DFT results

At the PET-OMat-S (machine-learned potential) level, Co$_3$PtZn$_5$ [Imm2, #44] shows a K$_0$ of 135 GPa.